Computed values

1. GaAl₂As₂P (P3m1): LDA Θ_D (elastic) 407.4 K